Calculated properties

r2SCAN+D3(BJ) predicts that Zn_{Mo} in ZrMo2O8 in P-3m1 (x_Zn = 25%) has a net magnetic moment of the simulation cell (spin only) of 4 μB.
TPSS gives Pb_{Sb} (8-fold site) in YbMnSb2 in P4/nmm (1 of 16 replaced) (remark: doubtful; 4f moments left out) a net magnetic moment of the simulation cell (spin only) of 0.885 μB and a largest on-site spin moment of 3.620 μB.
r2SCAN gives O substituting for F (site 2 of 6) in BaRh2F12 in P-1 (1 in 24) a net magnetic moment of the simulation cell (spin only) of 9 μB and a largest on-site spin moment of 1.096 μB.
PBEsol gives Si_{P} (site 3 of 4) in Ga2Al5P4As3 in R3m (1 of 16 replaced) (remark: doubtful: the moment doesn't fit the electron count, so bands are partly filled on this k-mesh) a net magnetic moment of the simulation cell (spin only) of 0.556 μB and a largest on-site spin moment of 0.097 μB.